Calculated properties

Q: What does PBEsol give for a two-dimensional (2D) nanosheet of arsenic triselenide (remark: doubtful: it includes the strain energy of another functional's geometry)?
A: The enthalpy of formation is -0.08 eV per atom.